Calculated properties

interstitial H near the interface of orthorhombic HfO2(100) on amorphous SiO2, 1.5 Å into the amorphous SiO2 from interface 2, bonded to 1 O at charge +1, bonded to 1 Hf + 1 Si at charge -1 | HSE06 hybrid DFT (remark: one site in one model; one charge is only metastable; the H stays a proton, with its electrons on the stack's own atoms; this method missed its lab check) | (+1/0) charge transition level above the VBM of orthorhombic HfO₂: 6.22 eV | (+1/0) defect level below EC of o-HfO₂: -0.19 eV | Fermi level above the amorphous SiO₂ VBM at which charge states +1 and 0 have equal formation energy: 6.67 eV | (+1/0) charge transition level below the CBM of amorphous SiO₂: 0.80 eV